Simulation summary

When the band of the C-C stretch of CH2 bonded to C and Si (mixed with the C-C stretch of CH3 bonded to C; one mode per cell) at the reacting site after the step O-H* + Si(nPr)Cl3 → O-Si(nPr)Cl2* + HCl on SiO2 (amorphous, surface OH: 4.1 nm⁻²) (lateral cell size 1.5 nm²) is calculated with rev-vdW-DF2 (remark: such values missed their lab check in r2SCAN+rVV10; one small patch, and a learned potential made the glass; the product may have lower forms), the harmonic wavenumber is 885 cm-1.